Simulation summary

Formula & System & Functional & Remark & Result \\
\hline
reaction of GeH(NH$_{2}$)$_{3}$ with NH$_{3}$ to form Ge(NH$_{2}$)$_{4}$ and H$_{2}$ in the gas phase & - & PBE0-D3(BJ)//ωB97X-D3(BJ) & the same calculation in ωB97M-V missed its lab check on activation energies & activation enthalpy at 298 K (from separated reactants, singlet path) 143.0 kJ/mol \\
vapor-phase exchange reaction of Sn(CH$_{3}$)$_{4}$ with SiH$_{3}$N(CH$_{3}$)$_{2}$ yielding Sn(N(CH$_{3}$)$_{2}$)(CH$_{3}$)$_{3}$ and SiH$_{3}$CH$_{3}$ & - & r2SCAN-D4//ωB97X-D3(BJ) & not checked against measurements & activation enthalpy at 298 K (from separated reactants, singlet path) 155.4 kJ/mol \\
the gas-phase ligand exchange Si(CH3)3(N(CH3)2) + GeH4 → SiH(CH3)3 + GeH3N(CH3)2 & - & ωB97M-V//ωB97X-D3(BJ) & not checked against measurements & activation enthalpy at 298 K (from separated reactants, singlet path) 164.9 kJ/mol \\
the gas-phase ligand exchange Sn(N(CH3)2)4 + BH3 → SnH(N(CH3)2)3 + BH2N(CH3)2 & - & r2SCAN-D4//ωB97X-D3(BJ) & not checked against measurements & activation enthalpy at 298 K (from separated reactants, singlet path) -120.7 kJ/mol \\
gas-phase abstraction Al(CH3CH(CH3)O)(CH3)2 + Cl → Al(CH3CH(CH3)O)(CH2)(CH3) + HCl & - & r2SCAN-D4//ωB97X-D3(BJ) & the same calculation in ωB97M-V missed its lab check on activation energies; the saddle lies below the separated products & activation enthalpy at 298 K (from separated reactants, doublet path) -62.3 kJ/mol \\
gas-phase reaction Mo(MeCp)(CO)2(NO) + Si(NH2)4 → Mo(NHSi(NH2)3)(CO)2(NO) + MeCpH & second reactant: a molecular model of an amino group; surface modeled: silicon nitride; MeCpH: 1-methylcyclopentadiene & PBE0-D3(BJ)//ωB97X-D3(BJ) (ωB97X-V for some structures) & not checked against measurements; the saddle lies below the separated products; another of the model's groups binds in the highest saddle, which may lie too low & activation enthalpy at 298 K (from separated reactants, singlet path) 83.0 kJ/mol \\
reaction SiF(CH$_{3}$)$_{2}$(N(CH$_{3}$)$_{2}$)(g) + HF(g) → SiF$_{2}$(CH$_{3}$)(N(CH$_{3}$)$_{2}$)(g) + CH$_{4}$(g) & - & ωB97M-V//ωB97X-D3(BJ) & this method missed its lab check on activation energies & activation enthalpy at 298 K (from separated reactants, singlet path) 115.3 kJ/mol \\
formation of NbF$_{4}$ and GeH$_{3}$F from NbF$_{5}$ and GeH$_{3}$ via gas-phase abstraction & - & ωB97M-V//ωB97X-D3(BJ) & this method missed its lab check on activation energies & activation enthalpy at 298 K (from separated reactants, doublet path) 13.0 kJ/mol \\
CoH(PF$_{3}$)$_{3}$ + CH$_{4}$ → CoH$_{2}$(CH$_{3}$)(PF$_{3}$)$_{3}$ (gas phase, oxidative addition) & - & PBE0-D3(BJ)//ωB97X-D3(BJ) & the same calculation in ωB97M-V missed its lab check on activation energies & activation enthalpy at 298 K (from separated reactants, singlet path) 35.5 kJ/mol \\
gas-phase ligand-exchange reaction WF$_{6}$ + In(CH$_{3}$)$_{3}$ → W(CH$_{3}$)F$_{5}$ + In(CH$_{3}$)$_{2}$F & - & ωB97M-V//ωB97X-D3(BJ) (ωB97X-V for some structures) & not checked against measurements; the saddle lies below the separated products & activation enthalpy at 298 K (from separated reactants, singlet path) 52.0 kJ/mol \\
gas-phase ligand exchange MoH2(EtCp)2 + Al(CH3)3 → MoH(EtCp)2(CH3) + AlH(CH3)2 & - & PW6B95-D3(BJ)//ωB97X-D3(BJ) & not checked against measurements & activation enthalpy at 298 K (from separated reactants, singlet path) 125.3 kJ/mol \\
gas-phase protolysis of the Rh–Cp bond in Rh(CH2CHCHCH2)Cp by HBr, giving Rh(CH$_{2}$CHCHCH$_{2}$)Br + CpH & - & ωB97M-V//ωB97X-D3(BJ) & this method missed its lab check on activation energies & activation enthalpy at 298 K (from separated reactants, singlet path) 79.2 kJ/mol \\
reaction of Rh(CH$_{3}$O)$_{2}$Cl with CH$_{3}$OH to form Rh(CH$_{3}$O)$_{3}$ and HCl in the gas phase & - & PW6B95-D3(BJ)//ωB97X-D3(BJ) & the same calculation in ωB97M-V missed its lab check on activation energies; the saddle lies below the separated products & activation enthalpy at 298 K (from separated reactants, singlet path) 49.2 kJ/mol \\
abstraction reaction Al(CH$_{3}$)$_{3}$ + O → Al(CH$_{2}$)(CH$_{3}$)$_{2}$ + OH in the gas phase & - & PBE0-D3(BJ)//ωB97X-D3(BJ) & the same calculation in ωB97M-V missed its lab check on activation energies; the saddle lies below the separated products & activation enthalpy at 298 K (from separated reactants, triplet path) -120.3 kJ/mol \\
gas-phase ligand exchange NiCl$_{2}$ + HN(CH$_{3}$)$_{2}$ → Ni(N(CH$_{3}$)$_{2}$)Cl + HCl & - & r2SCAN-D4//ωB97X-D3(BJ) & the same calculation in ωB97M-V missed its lab check on activation energies; the saddle lies below the separated products & activation enthalpy at 298 K (from separated reactants, triplet path) 28.8 kJ/mol \\
gas-phase addition Mo((CH3)3CN)2Cl2 + H2 → MoH((CH3)3CNH)((CH3)3CN)Cl2 & - & ωB97M-V//ωB97X-D3(BJ) & not checked against measurements & activation enthalpy at 298 K (from separated reactants, singlet path) 143.6 kJ/mol \\
gas-phase ligand-exchange reaction W(CH$_{3}$)$_{6}$ + BH$_{3}$ → WH(CH$_{3}$)$_{5}$ + BH$_{2}$CH$_{3}$ & - & r2SCAN-D4//ωB97X-D3(BJ) (ωB97X-V for some structures) & not checked against measurements & activation enthalpy at 298 K (from separated reactants, singlet path) -10.0 kJ/mol \\
reaction of gaseous SiH$_{2}$Br$_{2}$ with SiH$_{4}$ to give two molecules of SiH$_{3}$Br & - & PBE0-D3(BJ)//ωB97X-D3(BJ) & not checked against measurements & activation enthalpy at 298 K (from separated reactants, singlet path) 153.8 kJ/mol \\
reaction of NbCl$_{5}$ with CH$_{3}$SH to form Nb(CH$_{3}$S)Cl$_{4}$ and HCl in the gas phase & - & PBE0-D3(BJ)//ωB97X-D3(BJ) & the same calculation in ωB97M-V missed its lab check on activation energies; the saddle lies below the separated products & activation enthalpy at 298 K (from separated reactants, singlet path) 0.5 kJ/mol \\
gas-phase oxidative addition Rh(EtCp) + CH3OH → RhH(CH3O)(EtCp) & - & PW6B95-D3(BJ)//ωB97X-D3(BJ) & the same calculation in ωB97M-V missed its lab check on activation energies & activation enthalpy at 298 K (from separated reactants, triplet path) 38.5 kJ/mol \\
reaction of SiHCl$_{2}$F with HF to form SiCl$_{2}$F$_{2}$ and H$_{2}$ in the gas phase & - & CCSD(T)//ωB97X-D3(BJ) & the same calculation in ωB97M-V missed its lab check on activation energies & activation enthalpy at 298 K (from separated reactants, singlet path) 143.4 kJ/mol \\
gas-phase protolysis MoHCp(CO)3 + HI → MoHI(CO)3 + CpH & - & PBE0-D3(BJ)//ωB97X-D3(BJ) & the same calculation in ωB97M-V missed its lab check on activation energies & activation enthalpy at 298 K (from separated reactants, singlet path) 124.1 kJ/mol \\
reaction of Zr(OH)F$_{3}$ with H$_{2}$O to form Zr(OH)$_{2}$F$_{2}$ and HF in the gas phase & - & ωB97M-V//ωB97X-D3(BJ) & this method missed its lab check on activation energies; the saddle lies below the separated products & activation enthalpy at 298 K (from separated reactants, singlet path) 7.0 kJ/mol \\
WBr5 + SiHCl3 → W(SiCl3)Br4 + HBr (silylation, gas phase) & - & r2SCAN-D4//ωB97X-D3(BJ) & not checked against measurements; strong spin-orbit coupling is left out & activation enthalpy at 298 K (from separated reactants, doublet path) 109.6 kJ/mol \\
gas-phase reaction of Ti(CH$_{3}$)Cl$_{3}$ with HN(CH$_{3}$)$_{2}$ to form Ti(N(CH$_{3}$)$_{2}$)(CH$_{3}$)Cl$_{2}$ by proton transfer and HCl elimination & - & r2SCAN-D4//ωB97X-D3(BJ) & the same calculation in ωB97M-V missed its lab check on activation energies; the saddle lies below the separated products & activation enthalpy at 298 K (from separated reactants, singlet path) 37.7 kJ/mol \\
the gas-phase abstraction Ga(C2H5)3 + CF3 → Ga(C2H4)(C2H5)2 + CHF3 & - & PBE0-D3(BJ)//ωB97X-D3(BJ) & the same calculation in ωB97M-V missed its lab check on activation energies & activation enthalpy at 298 K (from separated reactants, doublet path) 11.7 kJ/mol \\
gas-phase abstraction Ir(acac)(cod) + CH3 → Ir(CH3C(O)CHC(CH2)O)(cod) + CH4 & acac: acetylacetonate, cod: 1,5-cyclooctadiene & PBE0-D3(BJ)//ωB97X-D3(BJ) & the same calculation in ωB97M-V missed its lab check on activation energies & activation enthalpy at 298 K (from separated reactants, doublet path) 22.7 kJ/mol \\
the gas-phase reaction WF6 + Si(OH)(OSiH3)3 → W(OH)F5 + SiF(OSiH3)3 & second reactant: a molecular model of a lone silanol; surface modeled: silica & r2SCAN-D4//ωB97X-D3(BJ) & not checked against measurements; a lower saddle may exist & activation enthalpy at 298 K (from separated reactants, singlet path) 53.1 kJ/mol \\
reaction of SiHI$_{2}$CH$_{3}$ with HI to form SiHI$_{3}$ and CH$_{4}$ in the gas phase & - & CCSD(T)//ωB97X-D3(BJ) & the same calculation in ωB97M-V missed its lab check on activation energies; its basis overbinds saddles with such heavy atoms, so the barrier is probably too low & activation enthalpy at 298 K (from separated reactants, singlet path) 192.5 kJ/mol \\
Al(CH$_{3}$CH(CH$_{3}$)O)(CH$_{3}$)$_{2}$(g) + PH$_{3}$(g) → Al(CH$_{3}$CH(CH$_{3}$)O)(CH$_{3}$)(PH$_{2}$)(g) + CH$_{4}$(g) & - & PW6B95-D3(BJ)//ωB97X-D3(BJ) & the same calculation in ωB97M-V missed its lab check on activation energies & activation enthalpy at 298 K (from separated reactants, singlet path) 93.3 kJ/mol \\
gas-phase reaction Pt(CH$_{3}$)$_{2}$(cod) + GeH$_{4}$ → PtH(GeH$_{3}$)(CH$_{3}$)$_{2}$(cod) & cod: 1,5-cyclooctadiene & PW6B95-D3(BJ)//ωB97X-D3(BJ) & the same calculation in ωB97M-V missed its lab check on activation energies & activation enthalpy at 298 K (from separated reactants, singlet path) 62.0 kJ/mol \\
homogeneous gas-phase silylation step VCl$_{4}$ + Si$_{2}$Cl$_{6}$ → V(SiCl$_{3}$)Cl$_{3}$ + SiCl$_{4}$ & - & PW6B95-D3(BJ)//ωB97X-D3(BJ) & not checked against measurements & activation enthalpy at 298 K (from separated reactants, doublet path) 191.8 kJ/mol \\